Simulation summary

Compound, Space group, Method, Real part ε_1 of the complex permittivity for 633 nm light, Im(ε) at 633 nm
Pt2CuSi4, R-3m, r²SCAN, -3.4, 18